compound & space group & method & result \\
\hline
NbIr4Al5 & P4/mmm & r²SCAN & partial DOS of Nb 4d states at EF per eV and Nb atom 0.64; partial DOS of Ir 5d states at EF per eV and Ir atom 0.19; partial DOS of Al 3p states at EF per eV and Al atom 0.072 \\
S-MgCuAl2 & - & r²SCAN & partial DOS of Cu 3d states at EF per eV and Cu atom 0.051; partial DOS of Al 3p states at EF per eV and Al atom 0.30 \\